First-principles data

We ran PBEsol on HSE06 geometries on Nb on Hf's site next to S on O's site in monoclinic HfO2 (space group P21/c) (charge -1, spin 1, on the O site with 3 Hf at a mean 2.08 Å, about C1 symmetry, nucleus: O with 3 Hf at 2.12 to 2.23 Å and 1 Nb at 2.24 Å, 2.24 Å from the atom with the most spin) and found that its isotropic ¹⁷O hyperfine constant A_iso is 1.78 MHz, its ¹⁷O anisotropic hfi parameter (A∥ − a)/2 is 1.61 MHz, its ¹⁷O C_Q is -1.51 MHz and its site spin magnetisation (Voronoi-cell integration) is 0.059 electrons. When Pt(i) in α-Al2O3 (space group R-3c, rhombohedral) (charge +1, spin 1/2, about C1 symmetry, nucleus: O with 4 Al at 1.91 to 2.03 Å and 1 Pt at 2.31 Å, 2.31 Å from the atom with the most spin) is calculated with DD-PBE0 on HSE06 geometries, the isotropic ¹⁷O hyperfine constant A_iso is -62.0 MHz, the ¹⁷O anisotropic hfi parameter (A∥ − a)/2 is -13.7 MHz, the ¹⁷O C_Q is 1.58 MHz and the site spin magnetisation (Voronoi-cell integration) is 0.082 electrons. We ran r²SCAN on HSE06 geometries on the (Cl(O) + Nb(Zr)) complex in monoclinic ZrO2 (space group P21/c, monoclinic) (charge 0, spin 1, on the O site with 3 Zr at a mean 2.09 Å, about C1 symmetry, nucleus: O with 3 Zr at 2.14 to 2.29 Å and 1 Nb at 2.23 Å, 2.23 Å from the atom with the most spin) (remark: in a test radical the isotropic part was over 25% off the all-electron value) and found that its isotropic ¹⁷O hyperfine constant A_iso is -1.69 MHz and its ¹⁷O anisotropic hfi parameter (A∥ − a)/2 is 1.55 MHz. When the (F(O) + Y(Zr)) complex in HfZrO4 (space group Pc, monoclinic) (polar orthorhombic phase, Hf and Zr in alternate (001) planes, charge +1, spin 1/2, on the O site with 1 Hf and 2 Zr at a mean 2.11 Å, about C1 symmetry, nucleus: O with 2 Hf at 2.12 to 2.17 Å, 1 Y at 2.37 Å and 1 O at 2.39 Å, with the most spin) is calculated with DD-PBE0 on HSE06 geometries (remark: a lower, rearranged state exists), the isotropic ¹⁷O hyperfine constant A_iso is -45.4 MHz, the ¹⁷O anisotropic hfi parameter (A∥ − a)/2 is -100 MHz, the ¹⁷O C_Q is -10.9 MHz and the site spin magnetisation (Voronoi-cell integration) is 0.645 electrons.